First-principles data

formula & theory & remark & calculated insulator gap [eV] \\
\hline
amorphous Ta$_{0.9}$Ga$_{0.1}$O$_{2.4}$/GaN heterojunction & dielectric-dependent PBE0 & a learned potential made the glass & 5.657 \\